Computed values

r2SCAN predicts that RuTi3Al4 (space group P4/mmm) (on the lattice of RuCu3Al4) has a mean nearest-neighbour (NN) spacing of 2.545 Å and a ⟨dNN⟩ (Ti site, 8-fold coordination) of 2.578 Å.
r2SCAN predicts that Nb2Co2In (space group P4/mbm) (+3% uniaxial strain along [100], other dimensions held) has a mean nearest-neighbour (NN) spacing of 2.604 Å, a shortest Nb nearest-neighbour distance of 2.584 Å and a maximum distance from Nb to its first-shell neighbors of 2.635 Å.
PBEsol predicts that FeCoPtNi (space group No. 47) ((001) plane strained biaxially by +1%, remaining dimensions unchanged) has a mean nearest-neighbour (NN) spacing of 2.568 Å, a shortest Fe nearest-neighbour distance of 2.568 Å and a maximum distance from Fe to its first-shell neighbors of 2.591 Å.
rev-vdW-DF2 predicts that C2N2S2 (space group No. 19) (constrained to the C2N2Se2 lattice) has a mean nearest-neighbour (NN) spacing of 1.343 Å and an average distance from the S site to the atoms in its nearest-neighbour shell of 1.687 Å.